Calculated properties

| Crystal | Symmetry | Theory | Result |
|---|---|---|---|
| C₁₆H₁₈Se₂ | P-1 | r²SCAN + SOC | energy separation of the spin-split valence bands 0.00 meV; valence-band spin-splitting strength α_v 0.00 eV Å; spin-splitting energy ΔE (CB) 0.00 meV; conduction-band spin-splitting coefficient α 0.00 eV Å |
| Y4(Te4O10)(SO4)4 | P-1 | r²SCAN + SOC | energy separation of the spin-split valence bands 0.00 meV; valence-band spin-splitting strength α_v 0.00 eV Å; spin-splitting energy ΔE (CB) 0.00 meV; conduction-band spin-splitting coefficient α 0.00 eV Å |
| Rb2PdO2 | Immm | r²SCAN shifted to the HSE06 gap | direct absorption onset at α = 1 μm⁻¹ 3.95 eV; calculated absorption threshold measured from the band-gap energy 0.94 eV; direct absorption onset at α = 10 μm⁻¹ 4.04 eV; direct absorption coefficient at 589 nm 0.00 per μm; ideal solar cell efficiency for a 0.5 μm thick absorber with direct absorption only 0.4 % |
| GaZn₂Au₂Ca | P-3m1 | DFT (r2SCAN) | optical reflectivity R at 450 nm 74 %; optical reflectivity R at 550 nm 72 %; optical reflectivity R at 633 nm 69 %; optical reflectivity R at 650 nm 68 % |